Calculated properties

formula, space group, case, method, remark, mean electron mass [electron masses]
CdPb₃O₄, No. 99, lattice parameters set to CdSn₃O₄ values, PBE+D3, doubtful, 0.77